First-principles data

[HSE06] zinc-blende GaP, Mn_i defect: dNN(Mn–P) at q = +2 = 2.40 Å, dNN(Mn–P) at q = +1 = 2.34 Å, dNN(Mn–P) at q = 0 = 2.32 Å